{"compound": "C12H9Cl4NO2", "space_group": "#2", "method": "r2SCAN+rVV10 shifted to the HSE06 gap", "direct absorption edge (α = 1 μm⁻¹) [eV]": 3.62, "theoretical E_onset − Eg [eV]": 0.10, "direct absorption edge (α = 10 μm⁻¹) [eV]": 3.81, "direct optical absorption coefficient α at λ = 589 nm [per μm]": 0.00, "maximum theoretical PV efficiency for a 0.5-micrometer-thick absorber (direct absorption only) [%]": 0.7}
{"compound": "InICl2", "space_group": "P-1", "method": "r2SCAN+rVV10 shifted to the HSE06 gap", "direct absorption edge (α = 1 μm⁻¹) [eV]": 3.62, "theoretical E_onset − Eg [eV]": 0.06, "direct absorption edge (α = 10 μm⁻¹) [eV]": 3.88, "direct optical absorption coefficient α at λ = 589 nm [per μm]": 0.00, "maximum theoretical PV efficiency for a 0.5-micrometer-thick absorber (direct absorption only) [%]": 0.8}
{"compound": "Ra3ZnGe2O8", "space_group": "#164", "method": "r2SCAN shifted to the HSE06 gap", "direct absorption edge (α = 1 μm⁻¹) [eV]": 4.92, "theoretical E_onset − Eg [eV]": 0.27, "direct absorption edge (α = 10 μm⁻¹) [eV]": 5.52, "direct optical absorption coefficient α at λ = 589 nm [per μm]": 0.00, "maximum theoretical PV efficiency for a 0.5-micrometer-thick absorber (direct absorption only) [%]": 0.0}
{"compound": "K2MgBe2Se4", "space_group": "C2/m", "method": "r2SCAN shifted to the HSE06 gap", "direct absorption edge (α = 1 μm⁻¹) [eV]": 3.84, "theoretical E_onset − Eg [eV]": 0.21, "direct absorption edge (α = 10 μm⁻¹) [eV]": 4.71, "direct optical absorption coefficient α at λ = 589 nm [per μm]": 0.00, "maximum theoretical PV efficiency for a 0.5-micrometer-thick absorber (direct absorption only) [%]": 0.2}
{"compound": "SrSi6N8", "space_group": "#44", "method": "r2SCAN shifted to the HSE06 gap", "direct absorption edge (α = 1 μm⁻¹) [eV]": 4.89, "theoretical E_onset − Eg [eV]": 0.44, "direct absorption edge (α = 10 μm⁻¹) [eV]": 5.61, "direct optical absorption coefficient α at λ = 589 nm [per μm]": 0.00, "maximum theoretical PV efficiency for a 0.5-micrometer-thick absorber (direct absorption only) [%]": 0.0}
{"compound": "C11H14N2OS", "space_group": "#2", "method": "r2SCAN+rVV10 shifted to the HSE06 gap", "direct absorption edge (α = 1 μm⁻¹) [eV]": 4.30, "theoretical E_onset − Eg [eV]": 0.12, "direct absorption edge (α = 10 μm⁻¹) [eV]": 4.50, "direct optical absorption coefficient α at λ = 589 nm [per μm]": 0.00, "maximum theoretical PV efficiency for a 0.5-micrometer-thick absorber (direct absorption only) [%]": 0.0}
{"compound": "La2SiO4(CN2)", "space_group": "#2", "method": "r2SCAN shifted to the HSE06 gap", "direct absorption edge (α = 1 μm⁻¹) [eV]": 5.22, "theoretical E_onset − Eg [eV]": 0.02, "direct absorption edge (α = 10 μm⁻¹) [eV]": 5.43, "direct optical absorption coefficient α at λ = 589 nm [per μm]": 0.00, "maximum theoretical PV efficiency for a 0.5-micrometer-thick absorber (direct absorption only) [%]": 0.0}
{"compound": "C7H5Cl2N3", "space_group": "P-1", "method": "r2SCAN+rVV10 shifted to the HSE06 gap", "direct absorption edge (α = 1 μm⁻¹) [eV]": 4.30, "theoretical E_onset − Eg [eV]": 0.26, "direct absorption edge (α = 10 μm⁻¹) [eV]": 4.42, "direct optical absorption coefficient α at λ = 589 nm [per μm]": 0.00, "maximum theoretical PV efficiency for a 0.5-micrometer-thick absorber (direct absorption only) [%]": 0.0}
{"compound": "Li3MnH7", "space_group": "#8", "method": "r2SCAN shifted to the HSE06 gap", "direct absorption edge (α = 1 μm⁻¹) [eV]": 3.91, "theoretical E_onset − Eg [eV]": 1.09, "direct absorption edge (α = 10 μm⁻¹) [eV]": 5.29, "direct optical absorption coefficient α at λ = 589 nm [per μm]": 0.00, "maximum theoretical PV efficiency for a 0.5-micrometer-thick absorber (direct absorption only) [%]": 0.8}
{"compound": "TiO(SeO4)", "space_group": "#62", "method": "r2SCAN shifted to the HSE06 gap", "direct absorption edge (α = 1 μm⁻¹) [eV]": 3.85, "theoretical E_onset − Eg [eV]": 0.00, "direct absorption edge (α = 10 μm⁻¹) [eV]": 3.89, "direct optical absorption coefficient α at λ = 589 nm [per μm]": 0.00, "maximum theoretical PV efficiency for a 0.5-micrometer-thick absorber (direct absorption only) [%]": 0.2}
{"compound": "MnSc2UO8", "space_group": "#65", "method": "r2SCAN+U shifted to the HSE06 gap", "direct absorption edge (α = 1 μm⁻¹) [eV]": 3.26, "theoretical E_onset − Eg [eV]": 0.47, "direct absorption edge (α = 10 μm⁻¹) [eV]": 3.78, "direct optical absorption coefficient α at λ = 589 nm [per μm]": 0.00, "maximum theoretical PV efficiency for a 0.5-micrometer-thick absorber (direct absorption only) [%]": 2.1}
{"compound": "Ba6SnNb4O18", "space_group": "#166", "method": "r2SCAN shifted to the HSE06 gap", "direct absorption edge (α = 1 μm⁻¹) [eV]": 4.97, "theoretical E_onset − Eg [eV]": 0.21, "direct absorption edge (α = 10 μm⁻¹) [eV]": 5.29, "direct optical absorption coefficient α at λ = 589 nm [per μm]": 0.00, "maximum theoretical PV efficiency for a 0.5-micrometer-thick absorber (direct absorption only) [%]": 0.0}
{"compound": "CaHfSi2O7", "space_group": "C2", "method": "r2SCAN shifted to the HSE06 gap", "direct absorption edge (α = 1 μm⁻¹) [eV]": 7.34, "theoretical E_onset − Eg [eV]": 0.39, "direct absorption edge (α = 10 μm⁻¹) [eV]": 7.60, "direct optical absorption coefficient α at λ = 589 nm [per μm]": 0.00, "maximum theoretical PV efficiency for a 0.5-micrometer-thick absorber (direct absorption only) [%]": 0.0}
{"compound": "β-Zn2V2O7", "space_group": "#12", "method": "r2SCAN shifted to the HSE06 gap", "direct absorption edge (α = 1 μm⁻¹) [eV]": 3.81, "theoretical E_onset − Eg [eV]": 0.23, "direct absorption edge (α = 10 μm⁻¹) [eV]": 3.87, "direct optical absorption coefficient α at λ = 589 nm [per μm]": 0.00, "maximum theoretical PV efficiency for a 0.5-micrometer-thick absorber (direct absorption only) [%]": 0.2}
{"compound": "CdGaTaO5", "space_group": "#15", "method": "r2SCAN shifted to the HSE06 gap", "direct absorption edge (α = 1 μm⁻¹) [eV]": 4.51, "theoretical E_onset − Eg [eV]": 0.38, "direct absorption edge (α = 10 μm⁻¹) [eV]": 5.21, "direct optical absorption coefficient α at λ = 589 nm [per μm]": 0.00, "maximum theoretical PV efficiency for a 0.5-micrometer-thick absorber (direct absorption only) [%]": 0.0}
{"compound": "Ca3Al2TiO8", "space_group": "#4", "method": "r2SCAN shifted to the HSE06 gap", "direct absorption edge (α = 1 μm⁻¹) [eV]": 5.07, "theoretical E_onset − Eg [eV]": 0.28, "direct absorption edge (α = 10 μm⁻¹) [eV]": 5.36, "direct optical absorption coefficient α at λ = 589 nm [per μm]": 0.00, "maximum theoretical PV efficiency for a 0.5-micrometer-thick absorber (direct absorption only) [%]": 0.0}
{"compound": "Sc(NO3)3", "space_group": "#14", "method": "r2SCAN+rVV10 shifted to the HSE06 gap", "direct absorption edge (α = 1 μm⁻¹) [eV]": 5.27, "theoretical E_onset − Eg [eV]": 0.13, "direct absorption edge (α = 10 μm⁻¹) [eV]": 5.80, "direct optical absorption coefficient α at λ = 589 nm [per μm]": 0.00, "maximum theoretical PV efficiency for a 0.5-micrometer-thick absorber (direct absorption only) [%]": 0.0}
{"compound": "SrSi2O5", "space_group": "#64", "method": "r2SCAN shifted to the HSE06 gap", "direct absorption edge (α = 1 μm⁻¹) [eV]": 7.04, "theoretical E_onset − Eg [eV]": 0.81, "direct absorption edge (α = 10 μm⁻¹) [eV]": 8.44, "direct optical absorption coefficient α at λ = 589 nm [per μm]": 0.00, "maximum theoretical PV efficiency for a 0.5-micrometer-thick absorber (direct absorption only) [%]": 0.0}
{"compound": "C8H13Br2NO4", "space_group": "P21", "method": "r2SCAN+rVV10 shifted to the HSE06 gap", "direct absorption edge (α = 1 μm⁻¹) [eV]": 4.75, "theoretical E_onset − Eg [eV]": 0.17, "direct absorption edge (α = 10 μm⁻¹) [eV]": 6.05, "direct optical absorption coefficient α at λ = 589 nm [per μm]": 0.00, "maximum theoretical PV efficiency for a 0.5-micrometer-thick absorber (direct absorption only) [%]": 0.0}
{"compound": "SnTa2O6", "space_group": "C2/m", "method": "r2SCAN shifted to the HSE06 gap", "direct absorption edge (α = 1 μm⁻¹) [eV]": 3.77, "theoretical E_onset − Eg [eV]": 0.52, "direct absorption edge (α = 10 μm⁻¹) [eV]": 3.86, "direct optical absorption coefficient α at λ = 589 nm [per μm]": 0.00, "maximum theoretical PV efficiency for a 0.5-micrometer-thick absorber (direct absorption only) [%]": 0.3}
{"compound": "Cs2SrZn2Se4", "space_group": "C2/m", "method": "r2SCAN+rVV10 shifted to the HSE06 gap", "direct absorption edge (α = 1 μm⁻¹) [eV]": 3.06, "theoretical E_onset − Eg [eV]": 0.21, "direct absorption edge (α = 10 μm⁻¹) [eV]": 4.04, "direct optical absorption coefficient α at λ = 589 nm [per μm]": 0.00, "maximum theoretical PV efficiency for a 0.5-micrometer-thick absorber (direct absorption only) [%]": 4.4}
{"compound": "BaPaTaO6", "space_group": "#163", "method": "r2SCAN shifted to the HSE06 gap + spin-orbit coupling", "direct absorption edge (α = 1 μm⁻¹) [eV]": 5.22, "theoretical E_onset − Eg [eV]": 0.21, "direct absorption edge (α = 10 μm⁻¹) [eV]": 5.89, "direct optical absorption coefficient α at λ = 589 nm [per μm]": 0.00, "maximum theoretical PV efficiency for a 0.5-micrometer-thick absorber (direct absorption only) [%]": 0.0}
{"compound": "orthorhombic LaCrO3", "method": "r2SCAN+U shifted to the HSE06 gap", "direct absorption edge (α = 1 μm⁻¹) [eV]": 4.62, "theoretical E_onset − Eg [eV]": 0.22, "direct absorption edge (α = 10 μm⁻¹) [eV]": 5.22, "direct optical absorption coefficient α at λ = 589 nm [per μm]": 0.00, "maximum theoretical PV efficiency for a 0.5-micrometer-thick absorber (direct absorption only) [%]": 0.0}
{"compound": "TlClO4", "space_group": "Pnma", "method": "r2SCAN shifted to the HSE06 gap + spin-orbit coupling", "direct absorption edge (α = 1 μm⁻¹) [eV]": 6.15, "theoretical E_onset − Eg [eV]": 0.23, "direct absorption edge (α = 10 μm⁻¹) [eV]": 6.32, "direct optical absorption coefficient α at λ = 589 nm [per μm]": 0.00, "maximum theoretical PV efficiency for a 0.5-micrometer-thick absorber (direct absorption only) [%]": 0.0}